Computed values

trigonal MgRh2Zn3Si2 (P3m1)
functional: TM
density of states within about 0.4 eV of the Fermi level: 0.205 states/eV per atom

monoclinic Hf8CN5 (Cm), neutral O_i center, supercell of 28 atoms
functional: r2SCAN
largest shift of a host atom: 0.071 Å